{"formula": "Cu2In2STeSe2", "sg": "C2", "xc": "PBEsol", "shear modulus (Hill average) [GPa]": 22.96, "Young's modulus (Hill average) [GPa]": 61.34, "highest zone-centre vibration of the computed cell [cm⁻¹]": 293.5, "energy of mixing from Cu2In2SSe3 and Cu2In2STe3 in the C2 structure [meV/atom]": 4.153, "Poisson's ratio (Hill average)": 0.336, "longitudinal speed of sound in a polycrystal [km/s]": 4.027}
{"formula": "MoRu5Si4", "sg": "P4/mmm", "xc": "PET-MAD-S 1.6 (machine-learned potential)", "shear modulus (Hill average) [GPa]": 120.6, "Young's modulus (Hill average) [GPa]": 309.0, "elastic constant C11 [GPa]": 428.8, "elastic constant C12 [GPa]": 129.7, "elastic constant C13 [GPa]": 146.6, "elastic constant C33 [GPa]": 412.6}
{"formula": "SnSi5", "sg": "P2/m", "xc": "LDA", "shear modulus (Hill average) [GPa]": 49.18, "Young's modulus (Hill average) [GPa]": 123.5, "Poisson's ratio (Hill average)": 0.255, "Vickers hardness (empirical estimate) [GPa]": 7.426, "longitudinal speed of sound in a polycrystal [km/s]": 6.715, "transverse speed of sound in a polycrystal [km/s]": 3.849}
{"formula": "Ga2Al4P5As", "sg": "P3m1", "xc": "GFN1-xTB (tight binding)", "shear modulus (Hill average) [GPa]": 35.57, "Young's modulus (Hill average) [GPa]": 90.09, "elastic constant C11 [GPa]": 118.5, "elastic constant C12 [GPa]": 41.63, "elastic constant C13 [GPa]": 33.09, "elastic constant C33 [GPa]": 125.7}
{"formula": "CdSb2", "sg": "P43212", "xc": "PET-OMAD-S+D3(BJ) (machine-learned potential)", "shear modulus (Hill average) [GPa]": 12.32, "Young's modulus (Hill average) [GPa]": 33.59, "elastic constant C11 [GPa]": 53.24, "elastic constant C12 [GPa]": 32.81, "elastic constant C13 [GPa]": 34.72, "elastic constant C33 [GPa]": 56.16}
{"formula": "Ta4CrRu3N4", "sg": "I4mm", "xc": "PET-OMat-S (machine-learned potential)", "shear modulus (Hill average) [GPa]": 129.0, "Young's modulus (Hill average) [GPa]": 334.4, "highest zone-centre vibration of the computed cell [cm⁻¹]": 589.9, "energy of mixing from TaCrN and TaRuN in the P4/nmm structure [meV/atom]": 22.75, "Poisson's ratio (Hill average)": 0.296, "longitudinal speed of sound in a polycrystal [km/s]": 5.832}
{"formula": "TlAlNP", "sg": "Pmc21", "xc": "PET-OMAD-S (machine-learned potential)", "shear modulus (Hill average) [GPa]": 39.99, "Young's modulus (Hill average) [GPa]": 105.0, "Poisson's ratio (Hill average)": 0.312, "longitudinal speed of sound in a polycrystal [km/s]": 4.800, "transverse speed of sound in a polycrystal [km/s]": 2.507, "elastic Debye temperature [K]": 318.4}
{"formula": "Li2MgCl2Br2", "sg": "Cmmm", "xc": "PBEsol", "shear modulus (Hill average) [GPa]": 13.65, "Young's modulus (Hill average) [GPa]": 34.71, "Poisson's ratio (Hill average)": 0.271, "longitudinal speed of sound in a polycrystal [km/s]": 3.773, "transverse speed of sound in a polycrystal [km/s]": 2.115}
{"formula": "MgZr2C", "sg": "R3m", "xc": "MACE-MPA-0 (machine-learned potential)", "shear modulus (Hill average) [GPa]": 31.37, "Young's modulus (Hill average) [GPa]": 82.17, "elastic constant C11 [GPa]": 157.0, "elastic constant C12 [GPa]": 85.47, "elastic constant C13 [GPa]": 33.73, "elastic constant C33 [GPa]": 84.53}
{"formula": "Ti3N", "sg": "R-3c", "xc": "SevenNet-0 (machine-learned potential)", "shear modulus (Hill average) [GPa]": 46.66, "Young's modulus (Hill average) [GPa]": 125.7, "elastic constant C11 [GPa]": 194.5, "elastic constant C12 [GPa]": 103.4, "elastic constant C13 [GPa]": 101.0, "elastic constant C33 [GPa]": 235.2}
{"formula": "ScInAuAl", "sg": "Pmmm", "xc": "PET-MAD-S 1.6 (machine-learned potential)", "shear modulus (Hill average) [GPa]": 42.45, "Young's modulus (Hill average) [GPa]": 109.1, "Poisson's ratio (Hill average)": 0.285, "longitudinal speed of sound in a polycrystal [km/s]": 4.093, "transverse speed of sound in a polycrystal [km/s]": 2.246, "elastic Debye temperature [K]": 279.7}
{"formula": "Cs3RbTe2", "sg": "P-4m2", "xc": "PET-OMat-S (machine-learned potential)", "shear modulus (Hill average) [GPa]": 4.16, "Young's modulus (Hill average) [GPa]": 10.95, "elastic constant C11 [GPa]": 15.60, "elastic constant C12 [GPa]": 8.04, "elastic constant C13 [GPa]": 6.40, "elastic constant C33 [GPa]": 17.12}